SnSSe (Se-Sn-S from the top) on ZrSe$_2$ in the AbC BcA stacking, site letters run upward, cations lowercase and anions uppercase, layers constrained to equal in-plane lattice constants; DFT (LDA) (remark: not checked against measurements; rough, as the gap is nearly or fully closed); energy difference ΔE from the AbC AbC configuration 39.41 meV per unit cell; interlayer separation measured between the facing planes of atoms 2.907 angstrom; potential step (top vacuum minus bottom vacuum) 130.7 mV; interlayer shear mode (SM) frequency for rigid layers 12.5 cm-1; interlayer breathing frequency ω$_{LB}$ in the rigid-layer model 32.6 cm-1
a-InGaZnO (In:Ga:Zn = 1:3:6), O atom (bonded to 3 In and 1 Zn at 2.08 to 2.24 Å), pristine, quenched model 7; DFT-r2SCAN (remark: such values missed their lab check; a learned potential made the glass); nuclear quadrupole coupling constant C_Q of ¹⁷O -3.03 MHz; quadrupolar asymmetry parameter η$_Q$ 0.42
the reaction Ta(NH3)Cp(CO)2* → TaCp(CO)2* + NH3* on N-terminated ε-TaN(10-11); harmonic transition-state theory on r²SCAN+rVV10//rev-vdW-DF2 (remark: the same calculation in rev-vdW-DF2 missed its lab check on barriers; a pose with a barely broken bond is lower; further bonds break past the saddle); common logarithm of the rate constant of the back reaction in s⁻¹ per site, at 300 °C and unit coverages 0.7
hydroxylated monoclinic ZrO2(-111), with 4.5 bridging OH per nm², C atom (bonded to 3 H and N; C-N 1.47 Å; one of 3 alike) of intact adsorbed Zr(NEtMe)4, coverage 0.75 per nm²; r²SCAN ΔSCF on r²SCAN+rVV10 geometries (remark: its lab check passed, but had no case like this; a bond of the surface opens); C 1s binding energy (referenced to the vacuum level of the adsorbate-free surface, calibrated to one measured line) 289.64 eV
zircon (ZrSiO$_4$), F-on-O substitution (F$_\text{O}$), charge 0, spin 1/2, about Cs symmetry, nucleus: F with 1 Si at 1.65 Å and 1 Zr at 2.28 Å, part of the defect, 2.83 Å from the atom with the most spin; r²SCAN on HSE06 geometries (remark: this charge is never the stable one; in a test radical the isotropic part was over 25% off the all-electron value); a$_{iso}$(¹⁹F) 583 MHz; axial component b of the fluorine-19 hyperfine interaction (A∥ = a$_{iso}$ + 2b) 25.5 MHz
OsSi (osmium monosilicide) in Pm-3m, cubic, isolated [100] wire in vacuum, 0.81 nm in diameter,, 12 atoms/cell, cell formula Os$_6$Si$_6$; DFT-r2SCAN (remark: magnetic here, unlike the bulk, perhaps spuriously); mean change in bond length after relaxation, relative to the as-cut structure -1.9 %; largest center-to-center distance between atoms across the nanowire 7.0 angstrom
gas-phase abstraction Rh(EtCp)(chd) + CH3 → Rh(cyclo[C(CHCH3)CHCHCHCH])(chd) + CH4, chd: 1,3-cyclohexadiene; ωB97M-V//ωB97X-D3(BJ); Eckart transmission coefficient for the highest-energy transition state at 100 °C 6.7; Eckart transmission coefficient for the highest-energy transition state at 200 °C 3.1; Eckart transmission coefficient for the highest-energy transition state at 300 °C 2.1; Eckart transmission coefficient for the highest-energy transition state at 400 °C 1.7
reaction 9/2 [Cu(iPr-amd)]2(g) + 9 [Al(CH3)2Cl]2(g) → Cu9Al4(s) + 9 Al(iPr-amd)Cl2(g) + 5 Al(CH3)3(g) + 21 CH3(g), iPr-amd: N,N'-diisopropylacetamidinate; r²SCAN+rVV10//rev-vdW-DF2 (remark: this method missed its lab check, putting depositions too far uphill); ZPE-uncorrected reaction energy (electronic energies only) 24.12 eV; ΔG$_{rxn}$ (200 °C, each gas at 1 bar) 5.97 eV; ΔG$_{rxn}$ (300 °C, each gas at 1 bar) 2.66 eV; ΔG$_{rxn}$ (400 °C, each gas at 1 bar) -0.61 eV
a-InGaZnO (In:Ga:Zn = 2:3:1), O atom (bonded to 2 In, 1 Ga and 1 Zn; 2.49 Å from the defect) at interstitial H (charge -1; as H on metal; nearest metals Ga at 1.9 Å, Ga at 2.0 Å, In at 2.0 Å, Zn at 2.6 Å and In at 3.3 Å); HSE06 on r²SCAN geometries (remark: such values missed their lab check; a learned potential made the glass; usually not the lowest form at this charge; the sign means little, as η is near 1); nuclear quadrupole coupling constant C_Q of ¹⁷O -2.26 MHz
α-cristobalite SiO$_2$(101) surface with 4.9 single silanol groups per nm², band of the bend of OH bonded to Si (mixed with the Si-O stretch of OH bonded to Si; the lower in wavenumber of 2 such; one mode per cell) at the reacting site after the step O-H* + SiMe3(OEt) → O-SiMe2(OEt)* + CH4, 1.6 nm² surface cell; rev-vdW-DF2 (remark: such values missed their lab check in r2SCAN+rVV10; the product may have lower forms); harmonic frequency 869 cm-1
a-InGaZnO (In:Ga:Zn = 2:1:2), O atom (bonded to 1 In, 1 Ga and 2 Zn at 1.84 to 2.33 Å), pristine, quenched model 5; HSE06 on r²SCAN geometries (remark: such values missed their lab check; a learned potential made the glass); nuclear quadrupole coupling constant C_Q of ¹⁷O 4.27 MHz
Ta$_5$N$_6$ in P6$_3$/mcm, hexagonal, bound C–vacancy pair, with the vacancy on the Ta site,, the lowest of the inequivalent Ta sites, C next to 1 N, host N/Ta displaced off the lattice sites; DFT-r2SCAN (remark: the real crystal is probably full of vacancies, unlike this ideal one); minimum C-N distance 1.37 angstrom; distance from C to the nearest ideal N lattice site (vacant) 0.27 angstrom; off-centre distance of C from the nearest Ta vacancy site 2.2 angstrom
amorphous phase of InGaZnO$_4$ (3 K/ps quench), 14 O atoms (those within 4 Å of the defect) at an O vacancy holding one H (charge -1; as H on metal; the missing O was bonded to 3 Ga; nearest metals Ga at 1.7 Å, Ga at 2.0 Å, Ga at 2.2 Å, Ga at 3.0 Å and Zn at 3.3 Å); DFT-r2SCAN (remark: not checked against measurements; a learned potential made the glass; metals trap two of the electrons, and in HSE06 such forms are almost never as stable as charge +1; without the cell's charged background, about 0.2 eV higher per unit of positive charge); initial-state contribution to the mean oxygen 1s binding-energy shift from the same atoms in the absence of the defect -0.09 eV
6-cation-layer free-standing (0001) slab of hexagonal wurtzite ZnO (P63mc), (2×2) cell, F⁻(ads) on the + face, H⁺(ads) on the − face, 1 of each per 36 Å²; r²SCAN+rVV10 (remark: not checked against measurements); effective coordination number in cation layer 1, counted from the positively polarized surface 3.5; effective coordination number in cation layer 2, counted from the positively polarized surface 3.8; effective coordination number in cation layer 3, counted from the positively polarized surface 3.8; effective coordination number in cation layer 4, counted from the positively polarized surface 3.8; effective coordination number in cation layer 5, counted from the positively polarized surface 3.8; effective coordination number in cation layer 6, counted from the positively polarized surface 3.7
Si (silicon) in Fd-3m, cubic, Tl substituting for Si at the Lomer dislocation, Burgers vector 1/2⟨110⟩, line along ⟨110⟩, glide plane (001), core structure: 5/7 ring, one defect per 15.4 Å of line; HSE06 on r²SCAN geometries (remark: the same calculation in r2SCAN missed its lab check; the crystal between the cell's cores is strongly sheared); defect–dislocation interaction energy, attraction counted as positive, Fermi energy 0.23 eV above the valence band edge 1.58 eV; defect–dislocation interaction energy, attraction counted as positive, Fermi energy 0.93 eV above the valence band edge 1.58 eV
perovskite SrZrO3 with 1 In for Zr and 1 interstitial H in 8 formula units, lowest arrangement found, stress-free, space group P1; r²SCAN+rVV10 (remark: not checked against measurements); maximum displacement d$_{max}$ of O from its ideal site 0.61 angstrom; ⟨H–X⟩ bond length 0.977 angstrom; shortest H–X bond (X = any bonded atom) 0.977 angstrom; H effective coordination number 1
Ta3B4 in Immm; DFT-PBEsol (remark: not checked against measurements); S$_F$, summed over both spins 29.5 Å⁻²; average carrier speed at the Fermi level 7.84 ×10⁵ m/s; N(E$_F$) 0.254 states/(eV atom)
am-Ga$_2$O$_3$, O atom (bonded to 2 Ga; 3.52 Å from the defect) at an O vacancy (charge 0; the missing O was bonded to 3 Ga; nearest metals Ga at 2.1 Å, Ga at 2.1 Å, Ga at 2.3 Å, Ga at 3.0 Å and Ga at 3.2 Å); HSE06 on r²SCAN geometries (remark: such values missed their lab check; a learned potential made the glass); nuclear quadrupole coupling constant C_Q of ¹⁷O -6.21 MHz
inward diffusion of O at the Sc-terminated ScSi(010) surface, axes c < a < b, the most weakly bound atom of an adsorbed layer of 5.2 O atoms/nm² (3 per cell), with the others left on the surface, from its most stable site on the surface to that up to 2.15 Å deep; rev-vdW-DF2 (remark: not checked against measurements); effective barrier for the overall process, ZPE not included 0.92 eV; zero-point energy correction to the barrier -0.02 eV; attempt frequency at 300 °C 6e+12 s⁻¹
defective BaZrO$_3$ in the perovskite structure with 1 O vacancy and 2 Zr-site Er per 8 f.u., lowest-energy configuration found, zero stress, Pmm2, pseudocubic axes a ≤ b ≤ c; DFT (LDA) (remark: not checked against measurements); a-axis lattice constant 4.144 angstrom; cell length b 4.167 angstrom; lattice parameter c 4.191 angstrom; unit-cell volume per formula unit (V/Z) 72.37 Å^3; average cation–anion–cation bond angle between linked octahedra 167.3 degrees
O-vacancy–2F complex near the interface of an amorphous HfO$_2$ overlayer on monolayer WS$_2$, distance from interface 1 into the amorphous HfO$_2$: 1.1 Å; HSE06+D3(BJ) (remark: one site in one model; shallow levels aren't counted); stable charge state q for all Fermi levels in the gap of the WS$_2$ monolayer 0.00 e
Cr-substituted polar orthorhombic Hf$_{0.5}$Zr$_{0.5}$O$_2$ with Cr on 12.5% of cation sites and 3.12% of the O sites vacant to compensate it, σ = 0, Hf$_{14}$Zr$_{14}$Cr$_4$O$_{62}$ SQS (one configuration), homogeneous P reversal through P4_2/nmc; DFT-r2SCAN (remark: not checked against measurements; the tetragonal structure is distorted); end-point energy difference of the switching path (final minus initial) at fixed dopant arrangement 17.2 meV per formula unit; ½ΔP on switching, c-axis component 40.2 μC/cm2
monoclinic hafnium oxide in P2$_1$/c, monoclinic, La-on-Hf substitution neighboring a W-on-Hf substitution (La$_\text{Hf}$–W$_\text{Hf}$), charge +2, spin 1/2, about C1 symmetry, nucleus: W with 7 O at 1.83 to 2.23 Å, part of the defect, 4.6 Å from the atom with the most spin; DFT-HSE06 (remark: transition-metal guests' couplings missed their lab check; the isotropic part lacks core polarization; in a test radical the isotropic part was over 25% off the all-electron value); ¹⁸³W anisotropic HFCC (A∥ − A$_{iso}$)/2 0.04 MHz
the reaction Al(CH3)3* → Al(CH3)2* + CH3* on Al/Sc-terminated Al3Sc(111) precovered with 4.3 N(CH3)2 per nm², 1.16 nm² cell; harmonic transition-state theory on RPBE//rev-vdW-DF2 (remark: the surface itself rearranges; the saddle has no imaginary mode on a rigid slab; the layer rearranges into a higher form than its reference, and a lower one may exist; the barrier may be too low, as DFT didn't follow the whole path; the reactant is unbound in this method, so this means little); log₁₀ of the forward rate constant k$_f$ (s⁻¹) at 200 °C -5.9; log₁₀ of the forward rate constant k$_f$ (s⁻¹) at 300 °C -2.8; log₁₀ of the forward rate constant k$_f$ (s⁻¹) at 400 °C -0.6